- O interstitial near the amorphous Al2O3/amorphous InGa3Zn2O8 interface, 2.2 Å into amorphous InGa3Zn2O8 from interface 1, bonded to 1 Al + 1 In + 1 Zn at charge +2 and to 2 Al + 1 Ga + 1 Zn at charge -2: HSE06 (remark: one site in one model; includes a wider rearrangement of the stack; the defect moves or rebonds away from this site; not converged with the cell's size; this method missed its lab check; includes rebonding) mass-weighted structural difference between the equilibrium geometries in charge states +2 and 0 26.3 amu^½ Å
- rutile germanium(IV) oxide (P4_2/mnm), point defect V_Ge, M_tot = 1 μ_B at q = -3, M_tot = 0 μ_B at q = -4: HSE06 generalised configuration coordinate offset ΔQ between the -3 and -4 charge states 2.33 amu^½ Å, peak atomic displacement for the -3/-4 charge-state pair 0.17 Å
- O interstitial near the amorphous SiO2/amorphous InGaZnO4 interface, depth 5.7 Å in a-InGaZnO4 from interface 1, coordination: 1 In + 1 O + 1 Zn (q = +2), 2 Ga + 1 In + 1 Zn (q = -2): HSE06 (remark: one site in one model; a metastable level; not converged with the cell's size; an unsure charge correction; its depth differs with its charge; this method missed its lab check; includes rebonding) mass-weighted structural difference between the equilibrium geometries in charge states +2 and +1 21.5 amu^½ Å
- zinc blende gallium monoarsenide (F-43m), nearest-neighbor V_As–Ga_As pair, total spin moment of 1 μB in the -2 charge state and 0 μB in the -3 charge state, with a metastable structure in the -2 charge state: r²SCAN (remark: one charge is never the lowest (negative U); the same atoms are lower as another defect) generalised configuration coordinate offset ΔQ between the -2 and -3 charge states 2.55 amu^½ Å, peak atomic displacement for the -2/-3 charge-state pair 0.14 Å
- O vacancy near the SiO2/Al0.25Ga0.75N interface, polar faces of Al0.25Ga0.75N, 1.4 Å into amorphous SiO2 from interface 1 (metal-polar Al0.25Ga0.75N(0001)/SiO2), site bonded to 1 Ga and 2 Si: HSE06 (remark: one site in one model; includes a wider rearrangement of the stack; not converged with the cell's size; this method missed its lab check; includes rebonding) mass-weighted structural difference between the equilibrium geometries in charge states 0 and -2 10.9 amu^½ Å
- β-Ga2O3 (C2/m), Zn on Ga's site, on the Ga site with 4 O neighbours at a mean 1.84 Å, net spin 1 μB at charge 0 and 0 μB at charge -1, in a metastable form at charge -1: DD-r2SCAN generalised configuration coordinate offset ΔQ between the 0 and -1 charge states 2.84 amu^½ Å, peak atomic displacement for the 0/-1 charge-state pair 0.21 Å
- diamond cubic Si (Fd-3m), N on Si's site next to Sn on Si's site, net spin 0 μB at charge +1 and 1 μB at charge 0: HISS generalised configuration coordinate offset ΔQ between the +1 and 0 charge states 3.05 amu^½ Å, peak atomic displacement for the +1/0 charge-state pair 0.38 Å
- 3C-SiC (F-43m), Co on Si's site, net spin 3 μB at charge 0 and 4 μB at charge -1, in a metastable form at charge 0: HSE06 (remark: the spin is unsure) generalised configuration coordinate offset ΔQ between the 0 and -1 charge states 0.78 amu^½ Å, peak atomic displacement for the 0/-1 charge-state pair 0.06 Å
- hexagonal lanthanum sesquioxide (P-3m1), point defect Cu_La, M_tot = 1 μ_B at q = +1, M_tot = 0 μ_B at q = 0: DD-r2SCAN (remark: it has rearranged away from the named sites; the same atoms are lower as another defect) generalised configuration coordinate offset ΔQ between the +1 and 0 charge states 3.67 amu^½ Å, peak atomic displacement for the +1/0 charge-state pair 0.20 Å
- indium gallium zinc oxide (P2/m), nearest-neighbor O_i–Al_Zn pair, cation-ordered structure, total magnetic moment 1 μB for q = 0 and 0 μB for q = -1: r²SCAN (remark: one charge is never the lowest (negative U)) generalised configuration coordinate offset ΔQ between the 0 and -1 charge states 4.24 amu^½ Å, peak atomic displacement for the 0/-1 charge-state pair 0.38 Å
- monoclinic hafnium(IV) oxide, nearest-neighbor V_O–V_O pair, 4-fold Hf-coordinated O site (mean distance 2.20 Å) and 3-fold Hf-coordinated O site (mean distance 2.08 Å), total magnetic moment 1 μB for q = +1 and 0 μB for q = 0: DD-r2SCAN generalised configuration coordinate offset ΔQ between the +1 and 0 charge states 2.97 amu^½ Å, peak atomic displacement for the +1/0 charge-state pair 0.15 Å
- hafnium(IV) silicate (I4_1/amd), point defect N_O, total spin moment of 2 μB in the +3 charge state and 1 μB in the +2 charge state, with a metastable structure in the +2 charge state: HISS (remark: one charge is never the lowest (negative U); the same atoms are lower as another defect; the spin is unsure) generalised configuration coordinate offset ΔQ between the +3 and +2 charge states 3.89 amu^½ Å, peak atomic displacement for the +3/+2 charge-state pair 0.57 Å
- cubic diamond (carbon), point defect Pd_C, M_tot = 1 μ_B at q = +1, M_tot = 2 μ_B at q = 0: HISS (remark: the spin is unsure) generalised configuration coordinate offset ΔQ between the +1 and 0 charge states 1.48 amu^½ Å, peak atomic displacement for the +1/0 charge-state pair 0.12 Å
- zinc-blende AlAs (F-43m), Ti on Al's site, net spin 1 μB at charge 0 and 2 μB at charge -1: HSE06 generalised configuration coordinate offset ΔQ between the 0 and -1 charge states 1.21 amu^½ Å, peak atomic displacement for the 0/-1 charge-state pair 0.05 Å
- β-trisilicon tetranitride, nearest-neighbor O_i–P_Si pair, M_tot = 1 μ_B at q = 0, M_tot = 0 μ_B at q = -1: DD-r2SCAN (remark: it has rearranged away from the named sites) generalised configuration coordinate offset ΔQ between the 0 and -1 charge states 1.10 amu^½ Å, peak atomic displacement for the 0/-1 charge-state pair 0.12 Å
- interstitial O near the interface of amorphous HfO2 on amorphous InGaZnO4, 6.9 Å into the amorphous InGaZnO4 from interface 2, bonded to 1 In + 1 O + 1 Zn at charge 0, bonded to 1 Ga + 3 Zn at charge -2: HSE06 (remark: one site in one model; the glass itself may hold the carrier; includes a wider rearrangement of the stack; the defect moves or rebonds away from this site; not converged with the cell's size; its depth differs with its charge; this method missed its lab check; includes rebonding) mass-weighted structural difference between the equilibrium geometries in charge states 0 and -2 26.9 amu^½ Å
- germanium interstitial (Ge_i) in the vicinity of the interface between HfO2/SiO2 and Si0.75Ge0.25(001) coherently strained to silicon, 2.3 Å into the amorphous SiO2 from interface 4, the lower (001) face of Si0.75Ge0.25 against SiO2, bonded to 3 O at charge +2, bonded to 1 H + 1 O + 1 Si at charge 0: HSE06 (remark: one site in one model; one charge is only metastable; the defect moves or rebonds away from this site; this method missed its lab check; includes rebonding) mass-weighted structural difference between the equilibrium geometries in charge states +2 and 0 21.4 amu^½ Å
- interstitial O near the interface of SiO2 on Si(110), 4.8 Å into the amorphous SiO2 from interface 1, bonded to 2 Si at charge 0, bonded to 2 Si at charge -2: HSE06 (remark: one site in one model; one charge is only metastable; the defect moves or rebonds away from this site; not converged with the cell's size; its depth differs with its charge; this method missed its lab check; includes rebonding) mass-weighted structural difference between the equilibrium geometries in charge states -1 and -2 11.1 amu^½ Å
- wurtzite GaN (P63mc), Ca on Ga's site next to P on N's site, net spin 0 μB at charge +1 and 1 μB at charge 0, in a metastable form at charge 0: HSE06 generalised configuration coordinate offset ΔQ between the +1 and 0 charge states 7.08 amu^½ Å, peak atomic displacement for the +1/0 charge-state pair 0.65 Å
- c-diindium trioxide, point defect Tc_In, In site surrounded by 6 O atoms averaging 2.18 Å away, m_tot(q = +2) = 2 μB, m_tot(q = +1) = 3 μB, q = +2 not in its ground-state configuration: r²SCAN generalised configuration coordinate offset ΔQ between the +2 and +1 charge states 1.53 amu^½ Å, peak atomic displacement for the +2/+1 charge-state pair 0.13 Å
- MgO (Fm-3m), Pb on Mg's site, net spin 1 μB at charge +1 and 0 μB at charge 0: HSE06 generalised configuration coordinate offset ΔQ between the +1 and 0 charge states 1.04 amu^½ Å, peak atomic displacement for the +1/0 charge-state pair 0.09 Å
- ZnTe (F-43m), Cl on Te's site, net spin 1 μB at charge 0 and 0 μB at charge -1: r²SCAN (remark: one charge is never the lowest (negative U)) generalised configuration coordinate offset ΔQ between the 0 and -1 charge states 16.70 amu^½ Å, peak atomic displacement for the 0/-1 charge-state pair 1.41 Å
- O interstitial near the amorphous Al2O3/amorphous SiO2 interface, host: amorphous Al2O3, depth from interface 1: 2.6 Å, coordination at charge +1: 1 Al + 1 Si, at charge -2: 1 Al + 1 Si: HSE06 (remark: one site in one model; a metastable level; the glass itself may hold the carrier; includes a wider rearrangement of the stack; the defect moves or rebonds away from this site; not converged with the cell's size; its depth differs with its charge; this method missed its lab check; includes rebonding) mass-weighted structural difference between the equilibrium geometries in charge states 0 and -1 26.9 amu^½ Å
- C vacancy near the SiO2/4H-SiC interface on the polar faces (model 3), SiO2 on C-face 4H-SiC(000-1), interface 2, 0.7 Å deep in the 4H-SiC, site with 4 Si neighbours: HSE06 (remark: one site in one model; one charge is only metastable; the defect moves or rebonds away from this site; includes a wider rearrangement of the stack; this method missed its lab check; includes rebonding) mass-weighted structural difference between the equilibrium geometries in charge states +1 and 0 18.4 amu^½ Å
- tungstenite (tungsten(IV) sulfide) (P6_3/mmc), point defect V_W, M_tot = 1 μ_B at q = -1, M_tot = 2 μ_B at q = -2: HSE06 (remark: the spin is unsure; an unsure charge correction) generalised configuration coordinate offset ΔQ between the -1 and -2 charge states 1.18 amu^½ Å, peak atomic displacement for the -1/-2 charge-state pair 0.04 Å
- interstitial H near the interface of amorphous Al2O3 on SnO(001), distance 0.2 Å into SnO from interface 1, bonding: 1 O at q = +1, 1 Sn at q = -1: HSE06+D3(BJ) (remark: one site in one model; one charge is only metastable; this method missed its lab check; includes rebonding) mass-weighted structural difference between the equilibrium geometries in charge states +1 and -1 13.4 amu^½ Å
- zincite (zinc monoxide), point defect Sb_Zn, total spin moment of 0 μB in the +3 charge state and 1 μB in the +2 charge state, with a metastable structure in the +2 charge state: HSE06 (remark: one charge is never the lowest (negative U)) generalised configuration coordinate offset ΔQ between the +3 and +2 charge states 1.69 amu^½ Å, peak atomic displacement for the +3/+2 charge-state pair 0.16 Å
- O interstitial near the amorphous HfO2/amorphous InGaZn4O7 interface, in amorphous HfO2, 2.4 Å away from interface 1, relaxed coordination 3 × Hf + 1 × O in charge state +2 and 4 × Hf in charge state -2: HSE06 (remark: one site in one model; one charge is only metastable; includes a wider rearrangement of the stack; the defect moves or rebonds away from this site; not converged with the cell's size; this method missed its lab check; includes rebonding) mass-weighted structural difference between the equilibrium geometries in charge states 0 and -1 24.4 amu^½ Å
- ordered Hf0.5Zr0.5O2 (Pc), point defect Au_Hf, total spin moment of 1 μB in the -4 charge state and 0 μB in the -5 charge state, with a metastable structure in the -4 charge state: DD-r2SCAN (remark: one charge is never the lowest (negative U); it has rearranged away from the named sites; an unsure charge correction) generalised configuration coordinate offset ΔQ between the -4 and -5 charge states 4.13 amu^½ Å, peak atomic displacement for the -4/-5 charge-state pair 0.24 Å
- an As vacancy near the interface of pseudomorphic In0.5Al0.5As on In0.5Ga0.5As(001), 0.7 Å into the In0.5Ga0.5As from interface 1, at a site bonded to 1 Al + 1 Ga + 2 In: HSE06 (remark: one site in one model; one charge is only metastable; the defect moves or rebonds away from this site; not converged with the cell's size; this method missed its lab check; includes rebonding) mass-weighted structural difference between the equilibrium geometries in charge states -1 and -3 12.5 amu^½ Å
- α-quartz silicon(IV) oxide (P3_221), nearest-neighbor F_O–C_O pair, M_tot = 0 μ_B at q = +3, M_tot = 1 μ_B at q = +2: HISS (remark: one charge is never the lowest (negative U); the pair isn't bound at some charges; an unsure charge correction) generalised configuration coordinate offset ΔQ between the +3 and +2 charge states 1.96 amu^½ Å, peak atomic displacement for the +3/+2 charge-state pair 0.16 Å
- wurtzite aluminium nitride (P6_3mc), nearest-neighbor V_Al–Si_Al pair, M_tot = 3 μ_B at q = +1, M_tot = 2 μ_B at q = 0: HSE06 (remark: the spin is unsure) generalised configuration coordinate offset ΔQ between the +1 and 0 charge states 1.01 amu^½ Å, peak atomic displacement for the +1/0 charge-state pair 0.09 Å